DFT results

Calculations on thortveitite-type Mg2P2O7 with MACE-MPA-0+D3(BJ) (machine-learned potential) yield an enthalpy of formation of -2.78 eV atom⁻¹.